DFT results

crystal & space group & case & theory & remark & result \\
\hline
cubic diamond (C) & - & Co interstitial, at the energy minimum of the migration path & DFT-PBEsol & a rival form or path lies close; the same calculation in r2SCAN missed its lab check & relaxation volume (charge +1, Fermi level at the valence band top) 14.3 Å³; relaxation volume (charge +1, Fermi level at the conduction band bottom) 15.1 Å³ \\
β-Ga$_{2}$O$_{3}$ & - & Li dopant on a Ga site neighboring a C dopant on an O site, most favourable atomic arrangement for each defect charge & DD-r2SCAN & not checked against measurements & relaxation volume (charge +2, Fermi level at the valence band top) 9.4 Å³; relaxation volume (charge +2, Fermi level at the conduction band bottom) 23.8 Å³; slope of the formation energy with tensile biaxial strain in the (001) plane (charge +2, Fermi level at the valence band top) -25 meV/%; slope of the formation energy with tensile strain under uniaxial stress along [100] (charge +2, Fermi level at the valence band top) 61 meV/% \\
tetragonal rutile O$_{2}$Sn & - & Cu interstitial, at the energy minimum of the migration path & DFT-PBEsol & not checked against measurements & relaxation volume (charge +2, Fermi level at the valence band top) 8.7 Å³; relaxation volume (charge +2, Fermi level at the conduction band bottom) 25.9 Å³ \\
w-AlN & - & N vacancy neighboring an O dopant on a N site, at the energy minimum of the migration path & DFT-HSE06 & the pair may not be bound; a rival form or path lies close; not checked against measurements & relaxation volume (charge +2, Fermi level at the valence band top) -0.9 Å³; relaxation volume (charge +2, Fermi level at the conduction band bottom) 13.0 Å³ \\
bixbyite In2O3 & Ia-3 & interstitial B, in the lowest form on its migration path & DFT-r2SCAN & a rival form or path lies close; not checked against measurements & relaxation volume (charge +3, Fermi level at the valence band top) 15.9 Å³; relaxation volume (charge +3, Fermi level at the conduction band bottom) 32.2 Å³ \\
baddeleyite-type HfO$_{2}$ & - & Te dopant on an O site, most favourable atomic arrangement for each defect charge & DD-r2SCAN & not checked against measurements & relaxation volume (charge -1, Fermi level at the valence band top) 16.3 Å³; relaxation volume (charge -1, Fermi level at the conduction band bottom) 15.0 Å³ \\
monoclinic GaInO$_{4}$Zn & P2/m & In vacancy neighboring a N dopant on an O site, cation-ordered supercell, global-minimum configuration found per charge state & DFT-HSE06 & not checked against measurements & relaxation volume (charge 0) 9.0 Å³ \\
cubic Ni & Fm-3m & O at a vacancy trap site, FM state, O 4-fold coordinated to Ni & RPBE & rough, from a coarse k-mesh & relaxation volume 1.3 Å³ \\